Calculated properties

SrMg₃C₈ (Cm, no. 8) by DFT (r2SCAN) → conduction-band effective mass 0.53 mₑ
Na₃Ba₃As₂Bi (P6̄2m, no. 189), (101̄0) slab, 7.1 Å thick film by hybrid DFT (HSE06) → surface energy γ 0.53 J/m²
Zr₆Fe₇ (R3̄m, no. 166), (101̄1) slab, 4.2 Å thick film by PBEsol+SOC → work function 3.54 eV
Ta2VMn3 (P63/mmc) by rSCAN (remark: doubtful) → N(E) within ~0.4 eV of EF 0.789 states/eV per atom, spin polarization around the Fermi energy 25.24 %, largest single-site spin moment (m_max) 2.180 μB